DFT results

Compound & Space group & Case & experiment & Method & Remark & Result \\
\hline
mercury sulfide (HgS) & No. 152 & - & - & LDA & - & density of states within about 0.2 eV of the Fermi level 0.365 states/eV per atom \\
titanium chromium nitride (Ti$_{3}$Cr$_{2}$N$_{5}$) & No. 12 & biaxially strained by +1.6% in the (010) plane, cell otherwise fixed & - & PBEsol & - & density of states within about 0.2 eV of the Fermi level 0.416 states/eV per atom; spin polarisation near the Fermi level -6.41 %; largest spin moment on one atom 1.932 μB; energy relative to the unstrained cell 9.373 meV/atom; mean in-plane stress, positive in tension 10.36 GPa \\
tungsten titanium oxide (WTiO$_{4}$) & No. 65 & [010] axis strained uniaxially by +2.4% & - & PBEsol & - & density of states within about 0.2 eV of the Fermi level 0.583 states/eV per atom; energy relative to the unstrained cell 7.625 meV/atom; uniaxial stress, positive in tension 9.554 GPa \\
C$_{2}$Ge$_{2}$Si$_{3}$Zr & No. 38 & P = 10 GPa & - & LDA & - & density of states within about 0.2 eV of the Fermi level 0.455 states/eV per atom \\
lead iron cobalt oxide (Pb$_{2}$FeCoO$_{6}$) & No. 225 & P = 12 GPa & - & rSCAN & - & density of states within about 0.2 eV of the Fermi level 0.536 states/eV per atom; spin polarisation near the Fermi level -3.40 %; largest spin moment on one atom 2.972 μB \\
TiSi & Cmmm & - & - & TPSS & - & density of states within about 0.2 eV of the Fermi level 0.553 states/eV per atom \\
SrPd2AsGe & I4mm & - & - & PBEsol & - & density of states within about 0.2 eV of the Fermi level 0.485 states/eV per atom \\
FePtNi$_{6}$ intermetallic & No. 123 & - & - & BLYP & - & density of states within about 0.2 eV of the Fermi level 1.183 states/eV per atom; spin polarisation near the Fermi level -63.53 %; largest spin moment on one atom 2.758 μB \\
W2GeSi3 & Amm2 & - & - & PBE & doubtful: the k-mesh, or the interpolation on it, may be too coarse & density of states within about 0.2 eV of the Fermi level 0.128 states/eV per atom \\
TaPtAl2 & I4/mmm & on the lattice of TaNiAl2 & - & LDA & - & density of states within about 0.2 eV of the Fermi level 0.492 states/eV per atom; mean Fermi velocity 4.112 10⁵ m/s \\
tantalum niobium carbide (Ta$_{3}$NbC$_{4}$) & No. 166 & +3% (0001) biaxial strain & - & PBE & - & density of states within about 0.2 eV of the Fermi level 0.342 states/eV per atom \\
titanium indium nitride (Ti$_{3}$InN$_{4}$) & No. 221 & at the lattice parameters of Hf$_{3}$InN$_{4}$ & - & LDA & - & density of states within about 0.2 eV of the Fermi level 0.639 states/eV per atom; largest spin moment on one atom 0.000 μB \\
LaGa$_{2}$ intermetallic & No. 191 & at the lattice parameters of LaCu$_{2}$ & - & rSCAN & - & density of states within about 0.2 eV of the Fermi level 0.560 states/eV per atom; mean Fermi velocity 4.857 10⁵ m/s \\
SiC & Pmm2 & -1.2% biaxial strain in the (010) plane & - & r2SCAN & - & density of states within about 0.2 eV of the Fermi level 0.139 states/eV per atom; mean in-plane stress, positive in tension -5.083 GPa \\
WC-type CrC & P-6m2 & - & - & r2SCAN & - & density of states within about 0.2 eV of the Fermi level 0.289 states/eV per atom; mean Fermi velocity 3.857 10⁵ m/s \\
lithium platinum fluoride (LiPtF$_{6}$) & No. 148 & biaxially strained by +1.5% in the (0001) plane, cell otherwise fixed & - & rSCAN & - & density of states within about 0.2 eV of the Fermi level 0.951 states/eV per atom; energy relative to the unstrained cell -0.275 meV/atom; mean in-plane stress, positive in tension 0.760 GPa \\
CHfMoN & No. 156 & - & - & WC & - & density of states within about 0.2 eV of the Fermi level 0.369 states/eV per atom; mean Fermi velocity 3.825 10⁵ m/s \\
AuAg$_{2}$In$_{2}$ intermetallic & No. 41 & - & - & PBE & - & density of states within about 0.2 eV of the Fermi level 0.375 states/eV per atom \\
bcc Fe & - & - & ordered moment 2.175 μB (α, for Fe, 300 K, spin moment) & LDA & - & density of states within about 0.2 eV of the Fermi level 0.989 states/eV per atom; mean Fermi velocity 4.132 10⁵ m/s; spin polarisation near the Fermi level 40.77 %; largest spin moment on one atom 2.083 μB \\
MgPtAs2 & R3m & - & - & LDA & - & density of states within about 0.2 eV of the Fermi level 0.544 states/eV per atom; mean Fermi velocity 5.057 10⁵ m/s \\
rocksalt NNb & - & - & - & r2SCAN & - & density of states within about 0.2 eV of the Fermi level 0.504 states/eV per atom; mean Fermi velocity 8.104 10⁵ m/s \\
MnNi$_{2}$Al intermetallic & No. 225 & [001] axis strained uniaxially by -1.5% & - & PBEsol & - & density of states within about 0.2 eV of the Fermi level 0.663 states/eV per atom; mean Fermi velocity 4.290 10⁵ m/s; spin polarisation near the Fermi level -33.72 %; largest spin moment on one atom 3.187 μB; energy relative to the unstrained cell 0.462 meV/atom; uniaxial stress, positive in tension -0.628 GPa \\
lanthanum scandium titanium oxide (La$_{2}$ScTiO$_{6}$) & No. 123 & at the lattice parameters of La$_{2}$ScAlO$_{6}$ & - & PBE & - & density of states within about 0.2 eV of the Fermi level 0.458 states/eV per atom \\
NiCoAl & F-43m & -2.25% biaxial strain in the (001) plane & - & PBE & - & density of states within about 0.2 eV of the Fermi level 1.534 states/eV per atom; mean Fermi velocity 1.773 10⁵ m/s; spin polarisation near the Fermi level -67.00 %; largest spin moment on one atom 0.877 μB; energy relative to the unstrained cell 5.484 meV/atom; mean in-plane stress, positive in tension -2.547 GPa \\